[DFT (r2SCAN)] osmium (Os) (P6_3/mmc), self-supporting film (orientation (0001), thickness 1.08 nm), 5 atomic layers thick, top surface covered by an ordered oxygen overlayer at 7.7 atoms nm⁻²: z(O) − z(highest film atom) = 1.21 angstrom, d_min(O_ads–Os) = 2.02 angstrom